Computed values

Within DFT (LDA), NiRu2 (space group P-3m1) is found to have a volume of 12.3 Å³/atom.